DFT results

Compound	Case	Theory	Remark	Result
Ti-substituted R3m InGaZnO₄ (Zn-site fraction 4%, dopant density 4.9×10²⁰ cm⁻³)	ordered uncharged dopants in a crystal with separate gallium and zinc layers, r2SCAN-optimized lattice of the undoped material, spin-orbit effects ignored	TASK on r2SCAN geometries	the same calculation in HSE06 missed its lab check	Burstein–Moss shift of the undoped host at the same electron concentration in the rigid-band approximation 1.058 eV; m*_opt (undoped host, rigid bands, same electron concentration) 0.424 m₀; rigid-band unscreened plasma energy of the pristine host at equal electron density 1.79 eV
Al(CH₃)₂Cl* → Al(CH₃)₂* + Cl* on Al₃Ti(110), Al-terminated, 3.6 CH₃CH(CH₃)O nm⁻² precoverage	slab area 1.4 × 10⁻¹⁴ cm² per cell	optB88-vdW//rev-vdW-DF2	the same calculation in rev-vdW-DF2 missed its lab check on clean surfaces' barriers; the layer rearranges into a higher form than its reference, and a lower one may exist; an adsorbed state may be short-lived; the saddle has no imaginary mode on a rigid slab	activation energy from the adsorbed reactant 0.52 eV
gallium mononitride (GaN)	As substituting for N next to B substituting for Ga, charge 0, Cs symmetry, local vibrational mode: the highest of 5	RPBE at r2SCAN's lattice	-	wave number within the harmonic approximation 828 cm-1
ferroelectric orthorhombic (Pca2_1) ZrO₂ with 3.12% uncompensated oxygen vacancies (per O site)	constrained to polar-phase (001) (ε_biaxial = 0%), own most stable orientation, Zr₃₂O₆₂ per cell	DFT (LDA)	not checked against measurements	total energy relative to the ferroelectric orthorhombic (Pca2_1) film 0.1 meV per formula unit
β-gallium sesquioxide	Fe substituting for Ga next to Hf substituting for Ga, charge +1, spin 5/2, on the Ga site with 6 O at a mean 2.00 Å and the Ga site with 6 O at a mean 2.00 Å, about C1 symmetry, nucleus: Hf with 6 O at 2.01 to 2.15 Å, part of the defect, 3.13 Å from the atom with the most spin	DD-PBE0 on HSE06 geometries	hardly checked against measurements for such a metal; the isotropic part lacks core polarization	¹⁷⁷Hf isotropic hyperfine parameter a_iso 1.43 MHz; ¹⁷⁷Hf anisotropic hyperfine parameter b (A∥ = a + 2b) 0.11 MHz
amorphous indium zinc oxide with an atomic In:Zn ratio of 1:3	O atom (neighbours Zn at 1.95 Å (which has 4 O), Zn at 1.97 Å (4 O), Zn at 1.97 Å (4 O), Zn at 2.05 Å (6 O); 3.33 Å from the defect) at interstitial H (charge -1; as H on metal; nearest metals Zn at 1.6 Å, Zn at 1.9 Å, In at 2.2 Å, Zn at 3.0 Å and Zn at 3.1 Å)	HSE06 on r2SCAN geometries	such values missed their lab check; a learned potential made the glass; usually not the lowest form at this charge	¹⁷O quadrupolar coupling constant C_Q -3.16 MHz; η_Q 0.88
gas-phase reaction CpRu(CO)2(C2H5) + PH₃ → Ru(C₂H₅)(PH₂)(CO)₂ + C5H6	-	r2SCAN-D4//ωB97X-D3(BJ)	the same calculation in ωB97M-V missed its lab check on activation energies; the saddle lies below the separated products	enthalpy of activation at 298 K (singlet pathway, from separated reactants) 109.4 kJ mol⁻¹
amorphous Si₂N₂O network	reaction Si-O + CH3OH → Si-OCH3 + H-O of one molecule with one Si-O bond, pre-reactive complex for attack on Si with 3 O and 1 N neighbours, at one 1.63 Å bond chosen for a low-lying transition state, the departing O joined to 2 Si at 122° to the bond	r2SCAN+rVV10	a learned potential made the glass	Si–O distance for the scissile bond (attacked to departing atom) 1.70 Å; Si···O separation of the attacked centre and the guest molecule's O 1.80 Å; distance d(O–H) between the molecule's O and the H being transferred 0.98 Å; distance between the leaving O and the transferred H 2.07 Å